DFT results

La2Pt3AgAs4 in P-4m2 / r²SCAN / dNN(Pt–As) 2.49 Å / dNN(Ag–As) 2.63 Å / dNN(La–As) 3.32 Å
rhombohedral Fe₃Te₄ in R3̄, No. 148 / r²SCAN / Fe–Fe nearest-neighbor distance 2.48 Å / dNN(Fe–Te) 2.61 Å
tetragonal Ce₄NpO₁₀ in I4/mmm, No. 139 / r²SCAN / dNN(Np–O) 2.34 Å / dNN(Ce–O) 2.35 Å
rhombohedral VI₂ in R3̄m, No. 166 / r²SCAN+U+rVV10 / dNN(V–I) 2.86 Å
tetragonal TiFePt₆ in P4/mmm, No. 123 / r²SCAN / Pt–Pt nearest-neighbor distance 2.75 Å / dNN(Ti–Pt) 2.75 Å / dNN(Fe–Pt) 2.76 Å
cubic Na₆MgF₈ in Fm3̄m, No. 225 / r²SCAN / dNN(Mg–F) 1.99 Å / dNN(Na–F) 2.29 Å
rhombohedral Y₂Cu₇ in R3̄m, No. 166 / r²SCAN / Cu–Cu nearest-neighbor distance 2.49 Å / dNN(Y–Cu) 2.91 Å
orthorhombic CaAuP in Pnma, No. 62 / r²SCAN / dNN(Au–P) 2.35 Å / dNN(Ca–P) 2.83 Å
orthorhombic LaZn₅Al₇ in Imm2, No. 44 / r²SCAN / Zn–Zn nearest-neighbor distance 2.59 Å / Al–Al nearest-neighbor distance 2.64 Å / dNN(Zn–Al) 2.66 Å / dNN(La–Al) 3.24 Å
monoclinic FrAt₂ in C2/m, No. 12 / r²SCAN+rVV10 / At–At nearest-neighbor distance 3.11 Å / dNN(Fr–At) 3.95 Å
monoclinic Rb₂Ho₂NpSe₆ in C2/m, No. 12 / r²SCAN+rVV10 / dNN(Np–Se) 2.83 Å / dNN(Ho–Se) 2.85 Å / dNN(Rb–Se) 3.42 Å
rhombohedral Ra₄ZrRu₃O₁₂ in R3̄m, No. 166 / r²SCAN / dNN(Ru–O) 1.99 Å / dNN(Zr–O) 2.10 Å / dNN(Ra–O) 2.89 Å
triclinic C₁₁H₉ClN₂O₂ in P1̄, No. 2 / r²SCAN+rVV10 / dNN(C–Cl) 1.74 Å
monoclinic Tl₃Tb₂HoS₆ in C2/m, No. 12 / r²SCAN+rVV10 / dNN(Ho–S) 2.73 Å / dNN(Tb–S) 2.75 Å / dNN(Tl–S) 3.20 Å
LuRu4B4 in I41/acd / r²SCAN / B–B nearest-neighbor distance 1.79 Å / dNN(Ru–B) 2.12 Å / dNN(Lu–Ru) 2.88 Å
ZnTa2O6 in C2/m / r²SCAN / dNN(Ta–O) 1.80 Å / dNN(Zn–O) 1.94 Å